{"compound": "monoclinic HfCuTlTe3", "space_group": "P2_1/m, No. 11", "system": "temperature: 300", "method": "derived from AMSET without the carriers' screening of phonons (r2SCAN's bands fitted to HSE06's, with spin-orbit coupling), and from the phonons' Boltzmann equation (r2SCAN+rVV10)", "ZT_max (n-type, T = 600 K, κph scaled from 300 K)": 1.46}
{"compound": "zinc-blende Sn0.5Si0.5", "system": "temperature: 300", "method": "derived from AMSET without the carriers' screening of phonons (r2SCAN's bands fitted to HSE06's, with spin-orbit coupling), and from the phonons' Boltzmann equation (r2SCAN)", "ZT_max (n-type, T = 600 K, κph scaled from 300 K)": 0.24}